DFT results

compound & space group & case & theory & specific surface energy [J m⁻²] \\
\hline
tetragonal Ag2 Ba1 Bi1 P1 & P4/nmm & (100) facet, outermost layer Ag2 Ba1 Bi1 P1, subsurface Ag2 Ba1 Bi1 P1 & r²SCAN+rVV10 & 0.72 \\
orthorhombic Fe1 Hf1 Si1 & Pnma & (101) facet, outermost layer HfSi, subsurface Hf & DFT-r2SCAN & 2.45 \\
Nb2(PO4)3 & C2/c & (100) surface, ending in O over PO & DFT-r2SCAN & 0.84 \\
HfTi3O8 & P-1 & (01-1) surface, ending in TiO over half a plane of O and 2 O & DFT-r2SCAN & 1.04 \\
CuIn2AsS2 & I-4m2 & (001) surface, ending in half a plane of Cu over S & DFT-r2SCAN & 0.27 \\
Ba2NiOsO6 & Fm-3m & (110) surface, ending in 2 O over Ba2NiOsO2 & DFT-r2SCAN & 0.96 \\
orthorhombic Ba1 Cl4 Zn1 & Pbcn & (010) facet, outermost layer 2 Cl, subsurface Ba & r²SCAN+rVV10 & 0.32 \\
orthorhombic Al4 Ba1 S7 & Pmn2₁ & (110) facet, outermost layer Al, subsurface S & DFT-r2SCAN & 0.64 \\